{"compound": "alpha-NbO2", "space_group": "I41/a", "system": "interstitial S", "method": "the study of a defect (r2SCAN, against HSE06's band edges)", "defect formation energy E_f (EF at midgap, most favorable chemical potentials) [eV]": 3.99, "interstitial E_f at EF = Eg/2 (elemental chemical potential) [eV]": 2.60}